Compound; Case; Method; Remark; Electron affinity χ [eV]
Bi2Se2Te; sheet, two layers, turned 180°, Se over Se; HSE06@PBE; -; 4.5
GeC; sheet, two layers, turned 180°, C over Ge; DFT (LDA); -; 3.5
CdSc2Se4; atomically thin sheet, two layers, turned 180°, Se over Sc; HSE03; doubtful; 3.9
PtSe2; atomically thin sheet, two layers, parallel, Se over Se; PBE+D3(BJ); -; 4.5
GaSe; atomically thin sheet, two layers, turned 180°, Se over Ga; DFT (LDA); -; 4.4
BiSbSe2Te; sheet, two layers, turned 180°, Se over Te; DFT (LDA); -; 4.9
Si3H; atomically thin sheet, two layers, turned 180°, H over a hollow; DFT (LDA); -; 4.0
Ge2SbBiSe5; atomically thin sheet; RPBE; doubtful; 4.3
BiSbSeTe2; sheet, two layers, turned 180°, Te over Sb; hybrid DFT (HSE06); doubtful; 4.2
NiClBr; atomically thin sheet, two layers, turned 180°, Cl over Cl; PBE+D3(BJ); doubtful; 5.0
ZrS2; atomically thin sheet, two layers, parallel, S over a deeper S; PBE+D3(BJ); -; 5.4
InS; atomically thin sheet, two layers, turned 180°, S over a hollow; HSE06@PBE; -; 4.5
MnBi2Te4; atomically thin sheet, two layers, parallel, Te over Te; vdW-DF-cx; -; 3.9
GeSe; atomically thin sheet, two layers, parallel, Ge over Se; DFT (LDA); doubtful; 4.4
MoSe2; atomically thin sheet; PBE+D3(BJ); -; 3.7
WSSe; atomically thin sheet, two layers, parallel, S over Se; DFT (LDA); doubtful; 3.5